Simulation summary

With GGA-PBEsol, we obtain for epsilon-SnAg3 ((100) biaxial strain, ε = -1%) a DOS within ~0.2 eV of E_F of 0.272 states/eV per atom, a strain energy of 1.474 meV/atom and an average of the two in-plane principal stresses (tension taken as positive) of -1.311 GPa.

Calculations on SnIn2Se (Pmn21) with GGA-PBEsol yield a DOS within ~0.2 eV of E_F of 0.124 states/eV per atom.

With MS0, we obtain for Mg2Ti5 (C2/m) a DOS within ~0.2 eV of E_F of 1.247 states/eV per atom.

With GGA-PBEsol, we obtain for Cu3FeTi4 (P4/mmm) a DOS within ~0.2 eV of E_F of 1.129 states/eV per atom, a spin polarization near the Fermi level of 9.82 %, an arithmetic mean of the Voigt and Reuss shear moduli of 38.21 GPa, an E_VRH of 106.0 GPa, a second-order elastic constant C11 of 192.4 GPa and a second-order elastic constant C12 of 126.8 GPa.

With SG4, we obtain for Ir2SrP2 (I4/mmm) (uniaxial strain ∥ [110]: -1.5%) a DOS within ~0.2 eV of E_F of 0.381 states/eV per atom, a strain energy of 3.959 meV/atom and a uniaxial stress σ (positive in tension) of -4.794 GPa.

Calculations on SnGe3S4 (Pmmm) with MS2 yield a DOS within ~0.2 eV of E_F of 0.021 states/eV per atom.

Calculations on AuInSb (F-43m) with r²SCAN yield a DOS within ~0.2 eV of E_F of 0.530 states/eV per atom and an average v_F of 8.271 10⁵ m/s.

Calculations on AuRh3 (Cmmm) (same cell size and shape as Pt3Au) with DFT-LDA yield a DOS within ~0.2 eV of E_F of 1.844 states/eV per atom and an average v_F of 2.897 10⁵ m/s.

With HSE, we obtain for Al2CuIr (Cmme) (uniaxial strain ∥ [010]: -2.4%) a DOS within ~0.2 eV of E_F of 0.056 states/eV per atom, a strain energy of 7.807 meV/atom and a uniaxial stress σ (positive in tension) of -7.830 GPa.

Calculations on Pt4PdCo2 (I4mm) with HSE yield a DOS within ~0.2 eV of E_F of 0.542 states/eV per atom, a spin polarization near the Fermi level of -48.30 % and a largest local magnetic moment (spin contribution) of 2.423 μB.

Calculations on Ni4Y2MgSi3 (P-4m2) ((110) biaxial strain, ε = +1%) with HSE yield a DOS within ~0.2 eV of E_F of 0.394 states/eV per atom.

Calculations on LaRuZn (P-62m) with optB88-vdW yield a DOS within ~0.2 eV of E_F of 0.585 states/eV per atom.

With AM05, we obtain for Al2CoIr2FeTa2 (P-4m2) a DOS within ~0.2 eV of E_F of 0.600 states/eV per atom, a spin polarization near the Fermi level of 36.17 % and a largest local magnetic moment (spin contribution) of 1.276 μB.

Calculations on InCuMn2 (F-43m) with DFT-LDA yield a DOS within ~0.2 eV of E_F of 0.614 states/eV per atom, an average v_F of 2.580 10⁵ m/s, a spin polarization near the Fermi level of -23.14 % and a largest local magnetic moment (spin contribution) of 3.042 μB.

Calculations on Cu3FeZr4 (Pmmm) with GGA-PBEsol yield a DOS within ~0.2 eV of E_F of 1.003 states/eV per atom and a largest local magnetic moment (spin contribution) of 0.364 μB.

Calculations on BiIn2Ni6Sb (P-6m2) with optPBE-vdW yield a DOS within ~0.2 eV of E_F of 0.663 states/eV per atom.